Computed values

Compound	Method	Remark	Result
gas-phase dissociative electron attachment e⁻ + HfCl2(OMe)2 → HfCl(OMe)2⁻ + Cl	ωB97M-V//ωB97X-D3(BJ)	not checked against measurements	thermochemical threshold E_th(0 K) 4.74 eV
SiHCl₃* → SiHCl₂* + Cl* on Mo(110)	rev-vdW-DF2	not checked against measurements	reaction energy at infinite separation of the adsorbed species -2.84 eV